First-principles data

Formula; Space group; Theory; Average spin moment per Cr atom including induced moments [μ_B]
Cr₂TiO₅; C2/c, #15; r²SCAN+U; 3